DFT results

At the LAK on r2SCAN geometries level, a Ga atom (bonded to 5 O; to 4 O without the defect; 3.17 Å from the defect) at an O vacancy holding two H (charge +2; as one H on metal and a hydroxyl; the missing O was bonded to 1 In and 2 Ga; nearest metals Ga at 1.6 Å, Ga at 2.0 Å, In at 2.6 Å, Ga at 3.2 Å and Ga at 3.3 Å) in amorphous 1:4:1 indium-gallium-zinc oxide (remark: such values missed their lab check; a learned potential made the glass) shows a ⁷¹Ga quadrupole coupling C_Q (eQV_zz/h) of -20.5 MHz.
According to HSE06 on r2SCAN geometries, a Ga atom (bonded to 4 O; 3.73 Å from the defect) at an O vacancy holding one H (charge -1; as H on metal; the missing O was bonded to 2 In and 1 Ga; nearest metals In at 1.9 Å, In at 2.5 Å, Ga at 3.1 Å, Ga at 3.7 Å and Ga at 3.8 Å) in amorphous InGaZnO4 (remark: such values missed their lab check; a learned potential made the glass; it may ionize in a larger cell; metals trap two of the electrons, and in HSE06 such forms are almost never as stable as charge +1) has a ⁷¹Ga quadrupole coupling C_Q (eQV_zz/h) of -13.8 MHz.
According to DFT-r2SCAN, a Ga atom (bonded to 5 O at 1.92 to 2.08 Å) in amorphous In-Ga-Zn oxide (In:Ga:Zn = 1:2:1) (defect-free, quenched sample 2) (remark: such values missed their lab check; a learned potential made the glass) has a ⁷¹Ga quadrupole coupling C_Q (eQV_zz/h) of 13.5 MHz and a η_Q of 0.57.
At the DFT-r2SCAN level, a Ga atom (bonded to 5 O; to 6 O without the defect; 2.22 Å from the defect) at an O vacancy holding one H (charge +1; as H on metal; the missing O was bonded to 4 Ga; nearest metals Ga at 1.8 Å, Ga at 2.1 Å, Ga at 2.2 Å, Ga at 2.3 Å and Ga at 3.4 Å) in amorphous Ga2O3 (remark: such values missed their lab check; a learned potential made the glass) shows a ⁷¹Ga quadrupole coupling C_Q (eQV_zz/h) of -17.6 MHz and a η_Q of 0.31.
At the DFT-r2SCAN level, a Ga atom (bonded to 4 O at 1.81 to 1.88 Å) (the higher in coupling of 2 such) in amorphous 4:1:1 indium-gallium-zinc oxide (defect-free, melt-quenched sample 2) (remark: such values missed their lab check; a learned potential made the glass) shows a ⁷¹Ga quadrupole coupling C_Q (eQV_zz/h) of 14.4 MHz and a η_Q of 0.84.
At the LAK on r2SCAN geometries level, a Ga atom (bonded to 4 O; 2.90 Å from the defect) at an O vacancy holding one H (charge +1; as H on metal; the missing O was bonded to 1 In, 1 Ga and 2 Zn; nearest metals Zn at 2.0 Å, Zn at 2.0 Å, In at 2.5 Å, Ga at 2.9 Å and Ga at 3.2 Å) in amorphous 3:1:2 indium-gallium-zinc oxide (remark: such values missed their lab check; a learned potential made the glass) shows a ⁷¹Ga quadrupole coupling C_Q (eQV_zz/h) of 20.2 MHz.
According to DFT-r2SCAN, a Ga atom (bonded to 4 O; 3.30 Å from the defect) at interstitial H (charge -1; as a hydroxyl; nearest metals Zn at 2.4 Å, In at 2.5 Å, In at 2.6 Å, In at 2.9 Å and In at 3.1 Å) in amorphous 5:1:3 indium-gallium-zinc oxide (remark: such values missed their lab check; a learned potential made the glass; it may ionize in a larger cell; metals trap two of the electrons, and in HSE06 such forms are almost never as stable as charge +1; includes a lasting rearrangement of the glass; the sign means little, as η is near 1) has a ⁷¹Ga quadrupole coupling C_Q (eQV_zz/h) of 15.3 MHz and a η_Q of 0.92.
According to DFT-r2SCAN, a Ga atom (bonded to 5 O; 2.72 Å from the defect) at interstitial H (charge +1; as a hydroxyl; nearest metals In at 2.6 Å, Zn at 2.7 Å, In at 2.7 Å, Ga at 2.7 Å and In at 2.8 Å) in amorphous 3:1:1 indium-gallium-zinc oxide (remark: such values missed their lab check; a learned potential made the glass) has a ⁷¹Ga quadrupole coupling C_Q (eQV_zz/h) of -16.0 MHz and a η_Q of 0.86.